PBEsol gives BiSb₅Te₈ (No. 71) a formation energy per atom of -0.08 eV atom⁻¹.
DD-r2SCANH gives CuBC₄N₄ (No. 215) a calculated maximum bandgap in the neighbourhood of the Fermi energy of 6.398 eV and a calculated energy of the lowest unoccupied state relative to the highest occupied state of 6.398 eV.
r²SCAN gives YbNi₂P₂ (No. 69) (remark: doubtful: the average over energy may be far from the value at the Fermi level itself, and can even change the other way) an electronic density of states near the Fermi level (within about 0.4 eV) of 1.743 states/eV per atom.
HSE06 gives the (010) surface of Rh5Sn (Cmmm) (11.6 Å film) (remark: doubtful: it includes the strain energy of another functional's geometry) a surface energy γ of 2.52 J m-2.
HSE06+D3(BJ) predicts that AsOF (No. 33) has a calculated maximum bandgap in the neighbourhood of the Fermi energy of 5.437 eV and a calculated energy of the lowest unoccupied state relative to the highest occupied state of 5.437 eV.
PBEsol gives the point defect Zn_Ge in L21 MnCo₂Ge (1 out of 8) a substitution energy of 0.68 eV.
PBEsol gives the point defect Pr_La in La₃BiO₆ (No. 148) (1 out of 12) a total magnetization of the cell of 2 μ_B and a maximum spin magnetic moment on a single atom of 1.853 μ_B.
r2SCAN+SOC gives Ba₂Zn₇In (No. 21) an electronic density of states near the Fermi level (within about 0.4 eV) of 0.572 states/eV per atom.
r²SCAN gives the (001) TiNi₄P₂ surface (No. 136) (t_film = 7.0 Å) a mean distance to the closest neighbouring atom of 2.245 Å, a film thickness measured between the outermost atomic centers of 5.426 Å and a shortest interatomic distance d_min of 2.169 Å.
r²SCAN predicts that a sheet of InNbO3 (R-3) (1 layer) has an E_vac − E_VBM of 5.88 eV.
r²SCAN gives the point defect W_Co (6-fold site) in Hf₄Co₇Ge₆ (No. 229) (1 out of 14) an electronic density of states near the Fermi level (within about 0.4 eV) of 0.441 states/eV per atom.
PET-OMat-S (machine-learned potential) predicts that the point defect v_Ge⁰ in Sn₃GeSi₂ (No. 119) (relative to the pure elements, supercell of 30 atoms) has an E_form of 1.62 eV.
HSE06 gives Si substituting for Ge in a sheet of TaGeTe4 (1 in 6) (remark: doubtful: the cells may differ in a second way, such as a distortion that only some of them made, so their differences needn't come from the stated change) an electronic density of states near the Fermi level (within about 0.4 eV) of 0.190 states/eV per atom.
SevenNet-l3i5 (machine-learned potential) gives Ba₃Al₂Bi₄ (No. 12) a formation energy per atom of -0.60 eV atom⁻¹.
HSE06 predicts that a sheet of SnGeSe2 (P21/m) (1 layer) has an electron affinity χ of 3.22 eV.
HSE06 predicts that the point defect Bi_Te in Pb₄S₂SeTe (No. 25) (1 out of 4) has a calculated energy of the lowest unoccupied state relative to the highest occupied state of 0.000 eV.